First-principles data

optB88-vdW//rev-vdW-DF2 gives MoCl2 adsorbed on Mo(111) (remark: the same calculation in rev-vdW-DF2 missed its lab check; some starts fell apart, so it may be short-lived) a formation energy relative to Mo(s), HCl(g) and H2(g) of -4.28 eV. r²SCAN predicts that self-trapped holes (a peroxide at charge +2) in amorphous Ga-Zn oxide (Ga:Zn = 5:1) (on atoms within a few Å of an O site at the top of the valence band, originally bonded to Ga at 1.88 Å, Ga at 1.91 Å, Zn at 1.92 Å, Fermi level at the conduction band minimum, against the perfect film) (remark: a learned potential made the glass; not checked against measurements, and a related check on crystals missed; a single hole may be bound too weakly; one site in one model; the holes would rather be in the valence band) has an E_form, charge state +1 of 2.34 eV. rev-vdW-DF2 gives c-[C(CH(CH3)2)CHCHC(CH3)(O)CHCH] adsorbed on Ru(10-15) (remark: this method missed its lab check) a formation energy taking CH4(g), H2O(g) and H2(g) as reference states of 6.30 eV. RPBE//rev-vdW-DF2 gives MoH2(cyclo[CCHCHCHCH])Cp adsorbed on Si-terminated tetragonal MoSi2(112) (remark: the same calculation in rev-vdW-DF2 missed its lab check) a formation energy relative to Mo(s), CH4(g) and H2(g) of 12.87 eV. rev-vdW-DF2 gives HCO on Rh(211) (remark: this method missed its lab check) a formation energy taking CH4(g), H2O(g) and H2(g) as reference states of 1.01 eV. optB88-vdW//rev-vdW-DF2 predicts that SiH adsorbed on Si-terminated TaSi2(10-12) (remark: the same calculation in rev-vdW-DF2 missed its lab check) has a formation energy with SiH4(g) and H2(g) as reference states of -0.55 eV. HSE06 gives an O vacancy near the interface of amorphous Al2O3 on amorphous InGa3Zn2O8 (1.1 Å into the amorphous InGa3Zn2O8 from interface 1, at a site bonded to 2 Ga + 1 In, Fermi level at the VBM of amorphous InGa3Zn2O8, against O2 molecules) (remark: one site in one model; a lower structure may be missing; not checked against measurements) an E_form(q = +2) of -2.97 eV. HISS gives F interstitial in amorphous In-Ga-Zn-O (In:Ga:Zn = 4:2:3) (fluoride site in the -1 state, F–cation distances 2.25 Å (In), 2.28 Å (In), 2.29 Å (Zn), E_F at the CB edge, w.r.t. ½F2) (remark: a learned potential made the glass; not checked against measurements; one site in one model) an E_form, charge state -1 of -3.51 eV. optB88-vdW//rev-vdW-DF2 gives CH3CH(CH3)O/C49-TiSi2(021) (Si-terminated, a < c < b) (remark: the same calculation in rev-vdW-DF2 missed its lab check) a formation energy taking CH4(g), H2O(g) and H2(g) as reference states of 0.32 eV. r2SCAN+rVV10//rev-vdW-DF2 predicts that the C(CH3)N(CH3)SiHN(CH3) ring adsorbed on Ir(111) (remark: the same calculation in rev-vdW-DF2 missed its lab check) has a formation energy with CH4(g), NH3(g), SiH4(g) and H2(g) as reference species of 0.88 eV. rev-vdW-DF2 gives WHBr on W(110) (remark: this method missed its lab check) a ΔE_f vs. W(s) and HBr(g) of -1.66 eV. DD-PBE0 gives V_O in a-In2O3 (mean over sites, Fermi level at the conduction band minimum, against ½O2) (remark: a learned potential made the glass; not checked against measurements) an E_form, charge state +2 of 2.44 eV. r²SCAN predicts that interstitial F in amorphous InGaZnO4 (cooled at 3 K/ps) (at a site where it rests at charge -1 as a fluoride ion, with F bonded to Ga at 1.93 Å, Zn at 2.12 Å, Zn at 2.23 Å, Fermi level at the conduction band minimum, against ½F2) (remark: a learned potential made the glass; not checked against measurements; one site in one model) has an E_form, charge state -1 of -2.87 eV. r²SCAN gives a substitutional nitrogen impurity (N_O) in an amorphous oxide of In and Ga in the atomic ratio 1:1 (oxygen position formerly bound to gallium at 1.89, 1.92 and 2.20 Å and indium at 2.16 Å, Fermi level at the bottom of the conduction band, relative to half a molecule each of N2 and O2) (remark: a learned potential made the glass; not checked against measurements, and a related check on crystals missed; one site in one model) an E_form, charge state -1 of 4.11 eV. r²SCAN predicts that a substitutional fluorine impurity (F_O) in amorphous In-Ga-Zn-O of composition In:Ga:Zn = 5:1:3 (on the site of the oxygen atom that had bonds of 1.79, 1.88 and 2.10 Å to Ga, Zn and In, E_F at the bottom of the conduction band, with respect to ½F2 and ½O2) (remark: a learned potential made the glass; not checked against measurements; one site in one model) has an E_form, charge state +1 of -1.51 eV. HISS gives interstitial O in non-crystalline Ga2O3 (site relaxing to a peroxide at q = 0, d(O–Ga) = 1.93, 1.96 Å on the first O and 2.03, 2.12 Å on the second, E_F = E_CBM, μ_O = ½E(O2)) (remark: a learned potential made the glass; not checked against measurements, and a related check on crystals missed; one site in one model) an E_form, charge state 0 of 1.17 eV and an E_form, charge state -2 of -3.16 eV. RPBE//rev-vdW-DF2 predicts that Mo/N-terminated β-Mo2N(001) with adsorbed MoO(NH2)(OH) (remark: the same calculation in rev-vdW-DF2 missed its lab check) has an E_f (vs. Mo(s), NH3(g), H2O(g), H2(g)) of -1.57 eV. r2SCAN+rVV10//rev-vdW-DF2 predicts that Si(CH3)(OC(CF3)(CHC(CF3)(O))) adsorbed on Cu(111) (remark: the same calculation in rev-vdW-DF2 missed its lab check) has a formation energy relative to CH4(g), SiH4(g), H2O(g), HF(g) and H2(g) of 9.02 eV. RPBE//rev-vdW-DF2 gives CH3N/CoSi2(110) with mixed Co/Si termination (remark: the same calculation in rev-vdW-DF2 missed its lab check) a formation energy taking CH4(g), NH3(g) and H2(g) as reference states of 0.78 eV. r2SCAN+rVV10//rev-vdW-DF2 gives CH3C(CH)CH2 adsorbed on Al/Sc-terminated Al3Sc(111) (remark: the same calculation in rev-vdW-DF2 missed its lab check) a formation energy with CH4(g) and H2(g) as reference states of 3.47 eV. r2SCAN+rVV10//rev-vdW-DF2 predicts that BO on Si-terminated NiSi2(111) (remark: the same calculation in rev-vdW-DF2 missed its lab check) has a formation energy taking BH3(g), H2O(g) and H2(g) as reference states of -1.25 eV. optB88-vdW//rev-vdW-DF2 gives CH2CCHC/IrAl(110) with mixed Al/Ir termination (remark: the same calculation in rev-vdW-DF2 missed its lab check) a formation energy with CH4(g) and H2(g) as reference states of 5.15 eV. RPBE//rev-vdW-DF2 predicts that SiCl2SiCl3 on (010)-oriented NiSi with a mixed Ni/Si terminating layer (crystal axes chosen so that b < a < c) (remark: the same calculation in rev-vdW-DF2 missed its lab check) has a formation energy taking HCl(g), SiH4(g) and H2(g) as reference states of -3.25 eV. HISS gives a substitutional fluorine impurity (F_O) in an amorphous oxide of In and Ga in the atomic ratio 2:1 (O site with bonds to Ga (1.85, 1.87 Å) and In (2.30 Å) before defect formation, ε_F at the CBM, μ = ½E(F2) and ½E(O2)) (remark: a learned potential made the glass; not checked against measurements; one site in one model; may include the glass's own relaxation) an E_form, charge state +1 of -0.81 eV and an E_form, charge state -1 of 1.33 eV.